First-principles data

## BaCuB2O5 (C2)
LDA results
remark: of the electrons alone, at long wavelengths
refractive index: 2.11
birefringence: 0.602

## lithium orthoborate (Li3BO3) (P21/c)
revPBE results
remark: of the electrons alone, at long wavelengths
refractive index: 1.61
birefringence: 0.0820

## Ca3Ga3TaSi2O14 (P321)
HSE06+D3 results
remark: of the electrons alone, at long wavelengths
refractive index: 1.77
birefringence: 0.0613

## perovskite RbMnF3 (Pm-3m)
PBEsol+U results
remark: of the electrons alone, at long wavelengths, on the crystal relaxed again in that
refractive index: 1.57
observed: refractive index 1.478 (at 589 nm)

## wurtzite cadmium selenide, r2SCAN+rVV10 optimized structure
PBEsol results
remark: on the structure from r²SCAN+rVV10, of the electrons alone, at long wavelengths
refractive index: 2.82
birefringence: 0.00881
observed: refractive index 2.55 (wurtzite, at 860 nm), size of the birefringence 0.019 (wurtzite, single crystal)

## tetragonal KN3 (I4/mcm), on the r2SCAN structure
PBEsol results
remark: on the structure from r²SCAN, of the electrons alone, at long wavelengths
refractive index: 1.61
birefringence: 0.235
observed: size of the birefringence 0.14 (at 589 nm, approximate value)

## rock salt silver bromide
r2SCAN0 results
remark: of the electrons alone, at long wavelengths
refractive index: 2.12
birefringence: 0.000
observed: refractive index 2.313 (at 496 nm, 299 K)

## indium(I) iodide (InI) (Cmcm)
r2SCAN+rVV10 results
remark: of the electrons alone, at long wavelengths
refractive index: 3.03
birefringence: 0.270